Simulation summary

Task: estimate the r2SCAN on HSE06 geometries result for a P–Fe defect pair (PN–FeGa) in wurtzite GaN [P6$_{3}$mc] (charge 0, spin 5/2, about C3v symmetry, nucleus: Ga with 4 N at 1.94 to 1.96 Å, 4.8 Å from the atom with the most spin).
Answer: ⁶⁹Ga quadrupole coupling constant 4.62 MHz and spin density integrated over the atom's Voronoi cell 0.004 electrons

Q: What does HSE06-D3(BJ)//r2SCAN+rVV10 give for the reaction Hf* + 4 Cl* + 4 CH3SH(g) → Hf vacancy + Hf(SCH3)4(g) + 4 HCl(g) at a top Hf atom (originally bonded to 4 O and 3 Cl) on chlorinated monoclinic HfO2(-111), with 9.2 Cl per nm² (1.31 nm² cell) (remark: r2SCAN+rVV10 missed its lab check on which materials etch; includes the strain of a crowded layer; may include a rearrangement of the surface)?
A: The overall reaction energy, normalised to the number of atoms removed is 4.62 eV.

Task: estimate the r2SCAN result for W at the In position (WIn) in zinc blende InP (net spin 2 μB at charge +1 and 1 μB at charge 0) (remark: such barriers missed their lab check, and real ones can be far lower).
Answer: classical activation energy for electron capture at charge +1, from the CC diagram 0.00 eV, activation barrier for capture of an electron at charge +1, Marcus model 0.00 eV and E$_{b}$ (Marcus), hole capture, q = 0 2.35 eV

Task: estimate the ωB97M-V//ωB97X-D3(BJ) result for gaseous As(NH2)(OtBu) (name: amido(tert-butoxo)arsenic) (remark: not checked against measurements).
Answer: adiabatic ionization energy 6.29 eV

Task: estimate the PBEsol on HSE06 geometries result for a Sn–Mg defect pair (SnSi–MgSi) in low quartz (SiO$_{2}$) (charge -1, spin 1/2, about C1 symmetry, nucleus: O with 2 Si at 1.61 to 1.63 Å, 4.64 Å from the atom with the most spin) (remark: HSE06, which gave the structure, may spread the hole too far).
Answer: ¹⁷O hyperfine coupling (A$_{xx}$ + A$_{yy}$ + A$_{zz}$)/3 -0.76 MHz, anisotropic ¹⁷O hyperfine coupling constant b (A∥ = a + 2b) -5.78 MHz, e²qQ/h for ¹⁷O -4.87 MHz and spin density integrated over the atom's Voronoi cell 0.033 electrons

Q: What does r2SCAN give for an O atom (bonded to 3 In; 3.09 Å from the defect) at an O vacancy holding one H (charge +1; as H on metal; the missing O was bonded to 4 In; nearest metals In at 2.1 Å, In at 2.2 Å, In at 2.4 Å, In at 2.8 Å and Zn at 3.7 Å) in a-In-Zn-O (cation ratio In:Zn = 2:1) (remark: such values missed their lab check; a learned potential made the glass; the structure isn't a minimum in HSE06)?
A: The ¹⁷O QCC (C_Q) is 4.49 MHz and the asymmetry parameter η of the electric field gradient tensor is 0.39.

Task: estimate the r2SCAN+rVV10//rev-vdW-DF2 result for the reaction Ru(CH2CHCHCH2)(PhEt)* → Ru(CH2CHCHCH2)* + PhEt* on Ru(10-11) (PhEt: ethylbenzene) (remark: the same calculation in rev-vdW-DF2 missed its lab check; an adsorbate's ring lies on the surface, and has nearly left its metal).
Answer: barrier height from the adsorbed reactant to the transition state 0.07 eV

Task: estimate the G0W0@ωB97X-D3(BJ)//ωB97X-D3(BJ) result for gaseous Ir(PF3)4 (name: tetrakis(trifluorophosphine)iridium) (remark: not checked against measurements).
Answer: binding energy of occupied level 7 counted down from the HOMO, degenerate levels counted once 13.6 eV, binding energy of occupied level 8 counted down from the HOMO, degenerate levels counted once 13.8 eV, binding energy of occupied level 9 counted down from the HOMO, degenerate levels counted once 14.7 eV, binding energy of occupied level 10 counted down from the HOMO, degenerate levels counted once 15.0 eV, binding energy of occupied level 11 counted down from the HOMO, degenerate levels counted once 15.7 eV and binding energy of occupied level 12 counted down from the HOMO, degenerate levels counted once 15.8 eV

Task: estimate the HSE06 ΔSCF on r2SCAN geometries result for a Sr–Sr defect pair (SrHf–SrHf) in ordered Hf$_{0.5}$Zr$_{0.5}$O$_{2}$ [Pc] (polar orthorhombic phase, Hf and Zr in alternate (001) planes, charge -2, atom: Sr with 8 O at 2.23 to 2.73 Å, part of the defect) (remark: such values missed their lab check, which had only other elements).
Answer: Sr 3d core-level binding energy shift relative to substitutional Sr on the Hf site in charge state -2 0.11 eV

Q: What does HISS give for Mn at the Al position (MnAl) in wurtzite AlN [P6$_{3}$mc] (net spin 4 μB at charge 0 and 5 μB at charge -1) (remark: such barriers missed their lab check, and real ones can be far lower)?
A: The E$_{b}$ (Marcus), hole capture, q = -1 is 0.67 eV.

Task: estimate the r2SCAN+rVV10 result for a free-standing (001) film of 6 cation layers cut from monoclinic (P21/c) HfO2 (2×1 cell, bare, doped with 2 Lu for Hf and 1 O vacancy per 53 Å² cell, dopants in the outermost cation layer) (remark: not checked against measurements).
Answer: Lu solution energy with bixbyite Lu$_{2}$O$_{3}$ as source and monoclinic HfO$_{2}$ as sink -0.104 eV per Lu and doping-induced shift of the dopant-side vacuum level relative to the far-side vacuum level -0.41 eV

Task: estimate the r2SCAN result for an O atom (bonded to 1 In and 2 Ga; to 3 Ga without the defect; 2.80 Å from the defect) at an O vacancy (charge +2; the missing O was bonded to 1 In and 2 Ga; nearest metals Ga at 2.0 Å, In at 2.0 Å, Ga at 3.0 Å, Ga at 3.1 Å and Ga at 3.5 Å) in a-InGaZnO (In:Ga:Zn = 2:3:1) (remark: not checked against measurements; a learned potential made the glass; without the cell's charged background, about 0.2 eV higher per unit of positive charge; with the core hole its sign may differ).
Answer: initial-state oxygen 1s core-electron binding energy minus its mean value in the film without defects 0.73 eV and O 1s binding energy shift in the initial-state approximation, relative to the same atom without the defect 0.19 eV